According to vdW-DF, CaPtP(11-20) surface (P-6m2, No. 187) (16.1 Å film) has a theoretical band gap of 0.00 eV.
At the vdW-DF-C09 level, SrMnIrP2 (I-4m2, No. 119) shows an electronic density of states near the Fermi level (within about 0.2 eV) of 0.529 states/eV per atom.